Simulation summary

We ran DFT (r2SCAN) on CoAlAm3S7 [P6_3, No. 173] and found that its product of resistivity and electron mean free path along the least favourable axis is 140 ×10⁻¹⁶ Ω m² and its current spin polarization is 100 %. When LaNi2Cu10 [Fmmm, No. 69] is calculated with DFT (r2SCAN), the product of resistivity and electron mean free path along the least favourable axis is 15.3 ×10⁻¹⁶ Ω m². We ran DFT (r2SCAN) on AuHfN [I4/mmm, No. 139] and found that its product of resistivity and electron mean free path along the least favourable axis is 43.7 ×10⁻¹⁶ Ω m². We ran DFT (r2SCAN) on Ba2MgAl3Ge4 [P-4m2, No. 115] and found that its product of resistivity and electron mean free path along the least favourable axis is 254 ×10⁻¹⁶ Ω m². We ran DFT (r2SCAN) on LaFe5Ga7 [Imm2] and found that its product of resistivity and electron mean free path along the least favourable axis is 22.9 ×10⁻¹⁶ Ω m² and its current spin polarization is 50 %. When Co2Ge (dicobalt germanide) [Pnma, No. 62] is calculated with DFT (r2SCAN), the product of resistivity and electron mean free path along the least favourable axis is 21.5 ×10⁻¹⁶ Ω m² and the current spin polarization is 42 %. We ran DFT (r2SCAN) on Ti5Al [P-62m, No. 189] and found that its product of resistivity and electron mean free path along the least favourable axis is 18.8 ×10⁻¹⁶ Ω m². When MoNiPt [Imm2, No. 44] is calculated with DFT (r2SCAN), the product of resistivity and electron mean free path along the least favourable axis is 16.9 ×10⁻¹⁶ Ω m².